First-principles data

## Na$_8$Se$_3$S (Pm$\bar{3}$m)
PBEsol results
polycrystalline shear wave velocity: 2.532 km/s
Debye temperature Θ$_D$ from the average sound velocity: 286.3 K

## SnSiGeO$_6$ (P1)
MACE-MPA-0 (machine-learned potential) results
polycrystalline shear wave velocity: 2.376 km/s
Debye temperature Θ$_D$ from the average sound velocity: 315.1 K

## NiPtCo$_2$Al$_8$ (P422)
MACE-MPA-0 (machine-learned potential) results
polycrystalline shear wave velocity: 3.009 km/s
Debye temperature Θ$_D$ from the average sound velocity: 410.7 K

## Sc$_2$YInO$_6$ (R3)
LDA results
polycrystalline shear wave velocity: 3.723 km/s
Debye temperature Θ$_D$ from the average sound velocity: 540.0 K